Relaxed structures from a DFT study of an O vacancy near the interface of HfO2/SiO2 on Si(110)

They can include metastable forms and reference structures, such as a clean host or a free molecule. Learned potentials proposed many of the starting structures, and made any amorphous part.

A periodic cell (H4Hf34O129Si122), relaxed in r2SCAN:
289
Lattice="10.8885 0 0 0 11.549 0 -0.6497 0.8591 35.8661" pbc="T T T"
Si 2.405 5.851 0.172
Si 8.027 6.001 0.289
Si 1.184 7.91 0.318
Si 6.718 7.978 0.284
Si 2.551 9.865 0.255
Si 6.767 3.963 0.362
Si 7.912 10.041 0.354
Si 6.504 0.381 0.536
Si 2.595 2.137 0.48
Si 8.111 2.051 0.537
Si 1.111 3.941 0.548
Si 1.241 0.226 0.582
Si 3.933 5.964 2.093
Si 5.312 7.911 2.208
Si 3.891 9.803 2.244
Si 5.362 4.069 2.291
Si 9.344 5.981 2.288
Si 10.735 7.918 2.293
Si 9.339 9.857 2.288
Si 5.189 0.208 2.417
Si 9.446 2.098 2.44
Si 3.937 2.18 2.393
Si 10.78 0.172 2.487
Si 10.704 4.057 2.462
Si 2.604 5.987 4.133
Si 6.67 4.071 4.248
Si 8.016 5.998 4.229
Si 1.2 7.894 4.225
Si 6.625 7.898 4.19
Si 2.58 9.797 4.235
Si 8.005 9.812 4.234
Si 6.646 0.186 4.265
Si 7.997 2.117 4.285
Si 2.553 2.158 4.293
Si 1.216 4.09 4.326
Si 1.254 0.186 4.356
Si 3.932 5.982 6.117
Si 5.296 7.899 6.136
Si 5.291 0.201 6.18
Si 10.737 0.191 6.231
Si 3.94 2.136 6.187
Si 9.378 2.126 6.212
Si 5.301 4.059 6.164
Si 10.73 4.069 6.241
Si 9.368 5.992 6.162
Si 10.753 7.897 6.17
Si 3.943 9.817 6.179
Si 9.369 9.814 6.175
Si 6.64 0.203 8.105
Si 2.574 2.131 8.108
Si 6.657 4.044 8.094
Si 2.592 5.969 8.084
Si 7.999 5.985 8.071
Si 1.24 7.909 8.086
Si 6.627 7.897 8.073
Si 2.598 9.828 8.138
Si 7.996 9.818 8.104
Si 1.228 11.739 8.132
Si 8.027 2.121 8.151
Si 1.22 4.06 8.16
Si 9.414 6.008 9.941
Si 5.315 4.018 10.031
Si 3.931 5.929 10.048
Si -0.132 7.925 9.987
Si 5.25 7.888 9.992
Si 9.361 9.826 10.033
Si -0.138 11.72 10.035
Si 5.275 11.754 10.024
Si 3.898 2.131 10.051
Si 9.452 2.126 10.059
Si -0.143 4.088 10.095
Si 3.919 9.822 10.127
Si 6.865 4.017 11.825
Si 8.054 6.01 11.814
Si 6.659 7.896 11.848
Si 2.391 2.16 11.894
Si 1.244 7.858 11.894
Si 6.705 11.81 11.871
Si 8.168 2.079 12.021
Si 2.561 5.943 11.994
Si 8.004 9.83 11.976
Si 1.183 11.706 11.971
Si 1.06 4.074 12.141
Si 2.562 9.8 12.118
Si 5.389 4.137 13.545
Si 3.849 2.409 13.621
Si 5.427 0.762 13.748
Si -0.14 7.756 13.746
Si 4.057 5.99 13.82
Si 9.245 5.967 13.803
Si 5.361 7.937 13.783
Si 9.463 9.679 13.844
Si -0.091 11.657 13.925
Si 9.325 1.925 14.147
Si 3.896 9.623 14.142
Si 10.499 4.018 14.151
O 4.784 10.968 14.371
H 6.321 1.399 14.723
H 8.277 6.172 14.917
O 6.357 8.339 15.03
O 3.278 2.817 15.152
O 5.635 4.001 15.22
O 0.723 7.74 15.168
O 3.477 5.49 15.312
O 8.775 9.266 15.295
O 8.408 1.597 15.494
O 0.305 4.283 15.65
Si 4.106 4.062 15.861
Si 7.29 9.29 15.94
O 6.945 10.884 15.976
Si 1.049 11.41 15.974
O 2.634 11.169 16.269
Si 3.418 9.743 16.506
O 0.32 10.051 16.507
Si 7.691 0.638 16.615
Si 0.86 8.527 16.561
O 0.662 1.083 16.928
O 2.415 8.551 16.987
Si -0.104 4.473 17.195
O 4.078 3.953 17.446
O 9.417 5.337 17.363
O 7.168 8.643 17.397
O 6.58 1.437 17.507
O 8.836 11.639 17.625
O 0.029 7.867 17.742
O 4.375 9.926 17.837
O 10.478 3.083 17.954
O 1.075 5.204 18.035
Si 0.575 1.865 18.31
O 7.054 5.936 18.603
Si 8.639 5.767 18.692
O 2.003 2.298 18.964
Si 6.555 1.827 19.089
O 8.988 7.339 19.151
Hf 6.862 7.979 19.193
O 7.315 3.212 19.316
Hf 3.677 3.706 19.343
Si 10.508 7.951 19.28
Si 4.214 9.521 19.431
Hf 9.208 11.126 19.471
O -0.016 0.965 19.565
Si 1.243 5.479 19.643
O 4.755 7.934 19.558
O 5.041 2.055 19.737
O 7.344 0.653 19.931
O 2.829 5.562 19.874
O 7.839 9.619 19.88
O 10.461 9.415 19.968
O 8.996 5.005 20.082
O 0.546 6.893 20.075
O 2.768 9.834 20.051
O 5.333 10.196 20.402
O 0.577 4.271 20.489
O 5.03 4.793 20.477
Hf 6.995 4.571 20.723
Hf 1.613 1.487 21.046
O 6.68 6.744 20.989
O 3.017 2.958 21.131
Hf 4.451 6.656 21.344
Hf 6.92 10.776 21.488
O 9.055 11.312 21.509
O 3.178 12.029 21.739
Hf 10.085 4.667 21.912
O 3.049 7.969 21.946
Hf 4.602 2.087 21.966
O 6.396 3.056 22.035
O 0.725 11.214 21.963
O 9.515 7.465 22.084
Hf 2.477 10.001 22.064
Hf 9.977 9.44 22.211
O 8.062 5.044 22.523
O 7.746 9.236 22.554
O 5.656 11.959 22.572
O 9.447 2.886 22.672
O 1.019 2.16 22.817
O 3.4 5.593 22.761
Hf 7.7 7.153 22.801
O 0.934 8.795 22.911
O 0.516 5.559 22.966
O 5.568 7.424 23.062
Hf 10.137 0.882 23.216
Hf 1.771 6.996 23.417
O 3.755 2.886 23.703
Hf 7.58 2.918 23.731
O 3.787 10.017 23.684
O 8.24 0.994 23.887
O 9.772 10.489 23.873
O 5.968 4.695 24.421
Hf 4.001 4.835 24.495
Hf 4.976 11.666 24.547
Hf 4.86 8.496 24.594
O 6.275 10.116 24.641
Hf 1.908 2.284 24.724
O 8.31 6.77 24.741
O 6.037 1.873 24.75
O 3.306 7.136 24.805
O 0.187 1.134 24.998
O 3.134 0.754 25.236
O 2.068 4.272 25.239
O 0.662 6.809 25.34
Hf 8.272 10.541 25.4
O 7.943 3.527 25.628
Hf 7.135 5.458 25.993
O 5.843 7.09 25.975
O 9.733 9.244 26.002
Hf 9.785 7.358 26.108
O 8.862 12.031 26.479
O 3.876 5.417 26.619
O 4.485 9.244 26.583
O 5.28 11.817 26.617
Hf 6.429 2.345 26.711
Hf 1.735 5.671 26.77
O 1.593 2.043 26.868
Hf -0.114 12.062 27.037
O 7.372 9.811 27.062
O 4.387 2.567 27.158
O 8.569 6.141 27.31
Hf 3.25 0.791 27.389
O 6.21 4.284 27.375
Hf 4.439 7.339 27.439
O 1.729 10.836 27.364
O 0.13 4.668 27.549
O 2.426 7.543 27.587
Hf 5.721 10.197 27.894
O -0.147 7.424 27.976
Hf 1.106 9.042 28.254
Hf 4.385 4.177 28.401
O 2.448 4.555 28.448
O 6.808 1.697 28.508
O -0.436 1.751 28.474
O -0.512 10.452 28.473
Hf 1.028 3.044 28.683
O 5.344 8.498 28.92
Hf 9.762 5.679 28.96
O 4.882 6.058 29.009
O 4.294 11.436 28.995
O 2.628 1.832 29.243
O 8.02 11.315 29.611
O 8.245 4.628 29.714
Si 9.476 10.641 29.818
Si 7.3 1.18 29.945
O 0.189 4.345 30.116
O 1.719 8.969 30.068
O 4.664 3.294 30.304
O 9.143 9.177 30.317
Hf 4.096 1.138 30.572
O 8.338 2.196 30.627
O 9.736 6.751 30.63
Hf 5.341 7.213 30.619
O 6.022 0.922 30.895
O -0.514 11.471 30.872
O 7.206 7.512 31.049
Si 8.164 3.75 31.061
Si 8.765 7.896 31.198
O 3.979 8.4 31.358
Si 2.385 8.486 31.482
O 0.412 2.307 31.612
Si 0.046 3.896 31.686
Si 5.177 4.045 31.703
O 4.804 5.591 31.695
O 6.777 3.907 31.867
O 1.79 7.035 31.893
Si -0.24 0.895 32.115
O 9.385 4.092 32.098
O 3.281 11.773 32.108
O 1.102 4.649 32.65
O 8.996 8.335 32.742
O 1.988 9.504 32.664
O 4.424 3.105 32.818
O 9.28 1.128 32.941
Si 2.269 11.026 33.129
O 0.846 11.781 33.097
Si 1.287 6.189 33.164
O -0.182 6.618 33.658
Si 9.584 7.682 34.076
Si 4.361 3.062 34.448
Si 8.971 1.159 34.517
O 2.273 6.402 34.459
O 2.741 10.951 34.694
O 8.152 2.5 34.938
O 2.818 3.07 34.936
O 8.425 6.896 34.886
O 8.188 11.335 34.913
O 5.044 1.694 35.009
O 5.124 4.411 34.957
O -0.622 8.835 34.991
H 5.157 8.812 34.965
O -0.502 1.257 35.253
H -0.489 4.622 35.28

A periodic cell (H4Hf34O129Si122, charge +2), relaxed in HSE06:
289
Lattice="10.8885 0 0 0 11.549 0 -0.6497 0.8591 35.8661" pbc="T T T"
Si 2.358 5.862 0.202
Si 7.98 6.016 0.268
Si 1.146 7.92 0.34
Si 6.66 7.982 0.274
Si 2.513 9.873 0.27
Si 7.853 10.043 0.341
Si 6.729 3.971 0.351
Si 6.457 0.387 0.534
Si 2.542 2.145 0.467
Si 8.066 2.053 0.524
Si 1.063 3.95 0.55
Si 1.197 0.228 0.585
Si 3.88 5.969 2.101
Si 5.253 7.915 2.197
Si 3.843 9.809 2.244
Si 5.306 4.075 2.273
Si 9.287 5.991 2.27
Si 10.669 7.929 2.287
Si 9.279 9.865 2.27
Si 5.127 0.219 2.406
Si 9.389 2.108 2.431
Si 3.879 2.191 2.382
Si 10.716 0.18 2.474
Si 10.641 4.066 2.45
Si 2.532 5.996 4.119
Si 6.581 0.197 4.242
Si 6.602 4.08 4.228
Si 7.945 6.005 4.201
Si 1.131 7.901 4.208
Si 6.56 7.903 4.172
Si 2.507 9.804 4.209
Si 7.931 9.82 4.203
Si 1.19 0.196 4.335
Si 7.923 2.128 4.258
Si 2.479 2.171 4.269
Si 1.146 4.102 4.311
Si 5.207 0.213 6.138
Si 5.218 4.072 6.129
Si 3.851 5.989 6.097
Si 9.284 6.002 6.134
Si 5.212 7.904 6.104
Si 10.669 7.903 6.135
Si 3.87 9.826 6.135
Si 9.291 9.82 6.133
Si 10.646 0.204 6.187
Si 3.862 2.149 6.159
Si 9.298 2.141 6.177
Si 10.645 4.082 6.211
Si 7.902 6 8.035
Si 1.156 7.914 8.037
Si 6.527 7.906 8.043
Si 7.897 9.824 8.042
Si 1.152 0.203 8.068
Si 6.553 0.216 8.053
Si 2.486 2.148 8.072
Si 7.922 2.138 8.095
Si 1.125 4.069 8.127
Si 6.559 4.062 8.059
Si 2.5 5.972 8.056
Si 2.506 9.834 8.068
Si 9.312 6.03 9.902
Si 10.673 7.932 9.93
Si 10.624 11.74 9.927
Si 3.797 2.146 10.019
Si 9.338 2.142 9.997
Si 5.217 4.032 9.994
Si 10.63 4.103 10.048
Si 3.816 5.938 10.03
Si 5.13 7.897 9.952
Si 3.809 9.848 10.045
Si 9.274 9.825 9.95
Si 5.169 11.767 9.95
Si 6.767 4.045 11.785
Si 7.961 6.034 11.781
Si 1.155 7.886 11.831
Si 6.517 7.885 11.821
Si 7.871 9.813 11.844
Si 6.574 11.786 11.81
Si 8.02 2.057 11.933
Si 2.296 2.21 11.876
Si 1.07 11.76 11.869
Si 2.45 5.95 11.99
Si 2.44 9.85 12.017
Si 0.933 4.087 12.088
Si 5.311 4.147 13.521
Si 10.313 11.654 13.484
Si 5.098 0.471 13.573
Si 3.791 2.381 13.594
Si -0.197 7.748 13.692
Si 9.281 9.588 13.747
Si 3.951 6.012 13.819
Si 9.153 5.978 13.775
Si 5.196 8.041 13.752
Si 3.974 10.015 13.829
Si 9.078 1.942 14.125
Si 10.362 3.998 14.076
H 5.826 0.746 14.812
H 8.21 6.202 14.905
O 3.276 2.78 15.134
O 0.729 7.815 15.072
O 6.146 8.313 15.063
O 5.595 4 15.181
O 8.588 9.301 15.201
O 3.432 5.46 15.313
O 8.105 1.504 15.383
O 3.646 10.134 15.461
O 0.187 4.221 15.566
Si 4.081 4.032 15.85
Si 7.147 9.215 15.941
O 6.715 10.776 16.09
O 0.454 10.134 16.346
Si 0.923 8.543 16.471
Si 7.501 0.566 16.593
O 1.051 1.279 16.576
O 2.451 8.48 16.994
Si 3.403 9.803 17.003
Si -0.205 4.415 17.105
Si 1.048 11.336 17.206
O 9.304 5.227 17.303
O 7.203 8.468 17.346
O 4.057 3.889 17.435
O 6.482 1.417 17.533
O 8.713 11.584 17.517
O -0.021 7.973 17.618
O 2.535 11.009 17.651
O 10.423 2.977 17.841
O 0.957 5.141 17.943
Si 0.697 1.918 18.047
O 4.595 9.686 18.09
O 7.039 5.817 18.646
O 0.22 11.908 18.612
Si 8.63 5.674 18.678
O 1.889 2.288 19.05
Si 6.544 1.788 19.118
O 8.994 7.255 19.062
Hf 6.85 7.847 19.156
Si 10.496 7.904 19.173
O 7.355 3.14 19.358
Hf 3.775 3.753 19.375
Hf 9.046 10.947 19.351
Si 1.224 5.419 19.54
O 2.802 5.482 19.722
Si 4.308 9.428 19.698
O 5.068 2.051 19.801
O 4.825 7.848 19.756
O 7.731 9.546 19.82
O 7.294 0.557 19.908
O 0.574 6.869 19.923
O 10.401 9.349 19.884
O 9.034 4.955 20.066
O 2.83 9.773 20.175
O 0.574 4.263 20.456
O 5.077 4.836 20.529
Hf 7.058 4.547 20.746
O 5.33 10.123 20.731
O 6.804 6.719 21.028
Hf 1.766 1.495 21.13
O 3.105 2.977 21.142
O 9.146 11.29 21.35
Hf 4.62 6.68 21.553
Hf 6.988 10.805 21.608
Hf 10.166 4.692 21.93
O 0.792 11.27 21.863
O 3.277 12.063 21.855
Hf 4.686 2.143 22.059
O 6.477 3.081 22.082
O 9.646 7.459 22.081
O 3.208 8.001 22.085
Hf 10.076 9.452 22.161
Hf 2.583 10.009 22.173
O 8.153 5.045 22.525
O 7.898 9.239 22.535
O 5.735 12.019 22.633
O 9.557 2.915 22.713
O 1.125 2.171 22.848
O 3.472 5.598 22.831
Hf 7.844 7.149 22.816
O 0.63 5.571 22.946
O 1.03 8.827 22.908
O 5.731 7.43 23.144
Hf 10.239 0.904 23.243
Hf 1.852 7.006 23.476
O 8.306 0.986 23.786
O 3.825 2.921 23.759
Hf 7.672 2.921 23.771
O 3.863 10.04 23.791
O 9.87 10.517 23.811
O 6.032 4.705 24.465
Hf 4.071 4.878 24.597
O 6.375 10.13 24.61
Hf 5.052 11.684 24.616
Hf 4.964 8.513 24.677
O 6.141 1.875 24.79
Hf 1.991 2.316 24.793
O 8.406 6.742 24.75
O 3.415 7.138 24.842
O 0.269 1.161 25.007
O 3.213 0.787 25.281
O 2.148 4.299 25.31
O 0.76 6.811 25.348
Hf 8.361 10.517 25.405
O 8.015 3.533 25.659
Hf 7.209 5.464 26.029
O 5.922 7.097 26.026
O 9.799 9.215 25.954
Hf 9.876 7.336 26.122
O 8.965 12.024 26.43
O 4.602 9.265 26.621
O 3.938 5.451 26.688
O 5.356 11.826 26.658
Hf 6.482 2.366 26.754
O 1.655 2.047 26.904
Hf 1.797 5.704 26.86
O 7.439 9.834 27.054
Hf -0.035 12.077 27.066
O 4.45 2.585 27.201
O 8.648 6.153 27.326
Hf 3.315 0.803 27.445
O 6.273 4.301 27.404
O 1.788 10.85 27.401
Hf 4.522 7.368 27.503
O 0.196 4.675 27.593
O 2.514 7.58 27.631
O -0.036 7.401 27.963
Hf 5.828 10.228 27.965
Hf 1.166 9.058 28.297
Hf 4.452 4.201 28.449
O 6.862 1.699 28.533
O -0.379 1.768 28.483
O 2.509 4.556 28.494
O -0.467 10.464 28.484
Hf 1.08 3.055 28.73
Hf 9.804 5.67 29.002
O 5.422 8.526 28.966
O 4.355 11.448 29.026
O 4.943 6.08 29.057
O 2.677 1.825 29.275
O 8.042 11.312 29.61
O 8.287 4.628 29.743
Si 9.508 10.652 29.826
Si 7.337 1.182 29.976
O 1.752 8.97 30.107
O 0.223 4.343 30.154
O 4.706 3.299 30.333
O 9.175 9.186 30.307
Hf 4.134 1.143 30.624
O 8.371 2.201 30.649
O 9.767 6.778 30.628
Hf 5.381 7.224 30.681
O 6.062 0.918 30.918
O -0.502 11.492 30.879
Si 8.192 3.751 31.09
O 7.246 7.53 31.077
Si 8.8 7.919 31.209
O 3.998 8.397 31.39
Si 2.408 8.489 31.527
O 0.421 2.313 31.651
Si 0.065 3.899 31.728
Si 5.207 4.047 31.738
O 4.849 5.593 31.73
O 6.804 3.901 31.889
O 1.796 7.05 31.94
Si -0.238 0.898 32.14
O 9.405 4.102 32.124
O 3.3 11.785 32.146
O 1.108 4.666 32.687
O 9.036 8.364 32.742
O 2.016 9.518 32.692
O 4.425 3.103 32.825
O 9.273 1.114 32.949
O 0.853 11.782 33.106
Si 1.278 6.205 33.205
Si 2.279 11.038 33.158
O -0.195 6.625 33.69
Si 9.57 7.696 34.089
Si 8.93 1.145 34.519
Si 4.324 3.067 34.456
O 2.251 6.423 34.503
O 2.721 10.96 34.727
O 8.123 2.491 34.942
O 2.781 3.078 34.934
O 8.379 6.929 34.868
O 8.123 11.334 34.9
O 4.998 1.701 35.015
O 5.082 4.417 34.957
H 5.099 8.819 34.956
O 10.239 8.842 35.012
O -0.55 1.219 35.263
H -0.539 4.642 35.284

A periodic cell (H4Hf34O129Si122, charge +1, net moment 1 μB), relaxed in HSE06:
289
Lattice="10.8885 0 0 0 11.549 0 -0.6497 0.8591 35.8661" pbc="T T T"
Si 2.36 5.869 0.207
Si 7.981 6.022 0.276
Si 1.144 7.926 0.344
Si 6.663 7.991 0.28
Si 2.512 9.879 0.274
Si 7.859 10.051 0.349
Si 6.728 3.977 0.354
Si 6.459 0.393 0.537
Si 8.068 2.06 0.528
Si 2.547 2.151 0.472
Si 1.197 0.237 0.585
Si 1.067 3.956 0.555
Si 3.882 5.978 2.105
Si 5.256 7.924 2.202
Si 3.844 9.817 2.247
Si 5.308 4.083 2.276
Si 9.288 5.999 2.276
Si 10.67 7.937 2.292
Si 9.279 9.874 2.279
Si 5.131 0.226 2.408
Si 9.388 2.116 2.435
Si 3.881 2.198 2.386
Si 10.718 0.19 2.473
Si 10.643 4.074 2.455
Si 2.534 6.005 4.125
Si 6.58 0.206 4.249
Si 6.603 4.089 4.232
Si 7.947 6.014 4.208
Si 1.132 7.911 4.214
Si 6.56 7.913 4.178
Si 2.509 9.814 4.213
Si 7.933 9.829 4.214
Si 1.188 0.205 4.335
Si 7.925 2.137 4.265
Si 2.482 2.178 4.275
Si 1.148 4.11 4.315
Si 5.209 0.222 6.147
Si 5.22 4.081 6.136
Si 3.852 6 6.103
Si 9.289 6.01 6.14
Si 5.214 7.915 6.112
Si 10.669 7.915 6.142
Si 3.868 9.836 6.143
Si 9.291 9.832 6.146
Si 10.652 0.213 6.191
Si 9.299 2.149 6.184
Si 3.863 2.158 6.167
Si 10.648 4.089 6.216
Si 7.909 6.009 8.043
Si 1.154 7.927 8.047
Si 6.535 7.917 8.049
Si 1.141 0.216 8.079
Si 6.559 0.227 8.06
Si 7.93 2.148 8.109
Si 2.485 2.155 8.08
Si 1.124 4.077 8.135
Si 6.565 4.07 8.063
Si 2.494 5.986 8.058
Si 2.503 9.85 8.075
Si 7.906 9.836 8.062
Si 9.319 6.039 9.912
Si 10.673 7.948 9.944
Si 9.335 2.144 10.017
Si 3.799 2.155 10.027
Si 5.208 4.05 9.989
Si 3.817 5.949 10.023
Si 5.135 7.905 9.953
Si 9.277 9.844 9.975
Si 3.818 9.856 10.045
Si 5.176 11.778 9.959
Si 10.643 11.753 9.96
Si 10.631 4.106 10.057
Si 6.761 4.059 11.771
Si 7.961 6.048 11.789
Si 1.169 7.897 11.84
Si 6.53 7.908 11.815
Si 6.588 11.801 11.814
Si 2.294 2.193 11.879
Si 7.885 9.824 11.883
Si 1.045 11.758 11.902
Si 8.01 2.094 11.953
Si 2.451 5.959 11.981
Si 2.442 9.877 12.002
Si 0.946 4.088 12.093
Si 5.311 4.163 13.512
Si 5.104 0.481 13.575
Si 3.794 2.393 13.593
Si -0.2 7.789 13.691
Si 5.202 8.057 13.741
Si 10.526 11.649 13.741
Si 3.957 6.027 13.809
Si 9.183 5.989 13.768
Si 9.318 9.652 13.751
Si 3.973 10.025 13.816
Si 9.112 1.906 14.071
Si 10.355 3.982 14.068
H 5.829 0.74 14.821
H 8.236 6.207 14.898
O 3.281 2.796 15.14
O 0.735 7.851 15.081
O 6.149 8.325 15.061
O 5.601 4.02 15.178
O 8.613 9.294 15.207
O 3.435 5.482 15.312
O 8.13 1.505 15.365
O 3.639 10.13 15.456
O 0.193 4.221 15.569
Si 4.087 4.054 15.836
Si 7.171 9.217 15.922
O 6.745 10.777 16.106
Si 0.925 8.521 16.503
O 0.408 10.096 16.504
Si 7.532 0.581 16.568
O 1.055 1.266 16.608
O 2.459 8.481 17.018
Si 3.41 9.803 16.994
Si -0.202 4.409 17.099
O 9.306 5.22 17.311
O 7.211 8.464 17.338
Si 1.059 11.331 17.254
O 4.067 3.917 17.43
O 6.504 1.424 17.521
O 8.734 11.613 17.529
O 0.015 7.866 17.638
O 2.56 11.016 17.659
O 10.425 2.979 17.857
O 0.958 5.121 17.962
Si 0.707 1.931 18.057
O 4.605 9.678 18.086
Si 8.629 5.663 18.68
O 7.037 5.804 18.655
O 0.252 11.934 18.679
O 1.919 2.317 19.038
Si 6.553 1.782 19.103
O 8.985 7.246 19.071
Hf 6.852 7.845 19.13
Si 10.5 7.871 19.182
Hf 9.055 10.942 19.338
O 7.364 3.131 19.368
Hf 3.767 3.741 19.353
Si 1.216 5.392 19.556
O 2.795 5.467 19.747
O 4.823 7.834 19.748
Si 4.304 9.413 19.684
O 5.073 2.047 19.789
O 7.729 9.542 19.819
O 7.294 0.549 19.903
O 10.405 9.327 19.873
O 0.549 6.828 19.967
O 9.033 4.951 20.074
O 2.823 9.75 20.165
O 0.572 4.225 20.47
O 5.072 4.819 20.532
Hf 7.053 4.541 20.744
O 5.316 10.107 20.728
O 6.795 6.709 21.03
Hf 1.763 1.493 21.107
O 3.103 2.966 21.14
O 9.148 11.281 21.346
Hf 4.615 6.665 21.534
Hf 6.982 10.791 21.584
O 3.273 12.051 21.827
Hf 10.159 4.684 21.929
O 0.793 11.259 21.863
Hf 4.687 2.13 22.034
O 6.476 3.069 22.083
O 9.637 7.451 22.087
O 3.204 7.989 22.083
Hf 10.07 9.442 22.151
Hf 2.578 10.001 22.155
O 8.146 5.034 22.53
O 7.89 9.234 22.534
O 5.733 12.006 22.623
O 9.554 2.903 22.714
O 1.124 2.155 22.837
O 3.466 5.589 22.828
Hf 7.831 7.141 22.809
O 0.624 5.562 22.948
O 1.025 8.817 22.898
O 5.719 7.419 23.141
Hf 10.239 0.889 23.228
Hf 1.849 6.998 23.465
O 8.308 0.972 23.79
O 3.824 2.905 23.75
Hf 7.672 2.908 23.765
O 3.855 10.036 23.781
O 9.869 10.506 23.806
O 6.026 4.695 24.464
Hf 4.065 4.86 24.583
O 6.363 10.123 24.61
Hf 5.046 11.677 24.601
O 8.396 6.734 24.748
Hf 4.949 8.506 24.663
O 6.141 1.863 24.787
Hf 1.985 2.304 24.776
O 3.402 7.133 24.843
O 0.265 1.148 24.997
O 3.205 0.777 25.274
O 2.141 4.286 25.299
O 0.75 6.804 25.346
Hf 8.354 10.519 25.388
O 8.009 3.526 25.655
O 9.785 9.211 25.947
Hf 7.201 5.459 26.023
O 5.915 7.093 26.02
Hf 9.865 7.333 26.116
O 8.96 12.018 26.425
O 4.588 9.257 26.613
O 5.342 11.82 26.65
Hf 6.476 2.361 26.747
O 3.933 5.441 26.678
Hf 1.794 5.694 26.843
O 1.648 2.042 26.895
O 7.43 9.839 27.044
Hf -0.041 12.072 27.056
O 4.443 2.58 27.193
O 8.64 6.147 27.322
Hf 3.309 0.798 27.436
O 6.268 4.294 27.402
O 1.782 10.844 27.393
Hf 4.512 7.361 27.491
O 0.191 4.675 27.586
O 2.502 7.569 27.625
O -0.054 7.407 27.963
Hf 5.817 10.222 27.95
Hf 1.158 9.052 28.292
Hf 4.446 4.195 28.443
O 6.856 1.69 28.525
O -0.386 1.766 28.472
O 2.503 4.55 28.484
O -0.471 10.463 28.48
Hf 1.074 3.051 28.722
Hf 9.799 5.67 28.997
O 4.935 6.076 29.048
O 5.415 8.519 28.954
O 4.347 11.443 29.019
O 2.67 1.821 29.268
O 8.038 11.308 29.608
O 8.282 4.626 29.735
Si 9.505 10.65 29.823
Si 7.331 1.177 29.969
O 0.219 4.341 30.146
O 1.746 8.965 30.101
O 4.698 3.296 30.329
O 9.174 9.184 30.304
Hf 4.127 1.139 30.617
O 8.364 2.199 30.639
O 9.759 6.775 30.625
Hf 5.376 7.221 30.671
O 6.056 0.914 30.911
O -0.509 11.495 30.873
Si 8.187 3.749 31.082
O 7.241 7.532 31.068
Si 8.795 7.918 31.208
O 3.994 8.394 31.378
Si 2.403 8.486 31.522
O 0.416 2.313 31.646
Si 0.062 3.899 31.722
Si 5.2 4.044 31.735
O 4.846 5.591 31.719
O 6.798 3.899 31.879
O 1.793 7.048 31.936
Si -0.244 0.899 32.138
O 9.4 4.1 32.114
O 3.295 11.784 32.139
O 1.104 4.668 32.679
O 9.028 8.364 32.74
O 2.017 9.518 32.684
O 4.421 3.105 32.824
O 9.267 1.117 32.947
O 0.849 11.778 33.095
Si 1.271 6.206 33.205
Si 2.276 11.037 33.156
O -0.206 6.623 33.674
Si 9.567 7.697 34.09
Si 8.934 1.153 34.522
Si 4.326 3.072 34.459
O 2.243 6.429 34.499
O 2.717 10.962 34.722
O 8.126 2.498 34.941
O 2.783 3.084 34.934
O 8.377 6.934 34.869
O 8.132 11.342 34.905
O 5.003 1.705 35.011
O 5.088 4.423 34.95
H 5.11 8.829 34.956
O 10.247 8.843 35.002
O -0.536 1.234 35.246
H -0.527 4.651 35.282
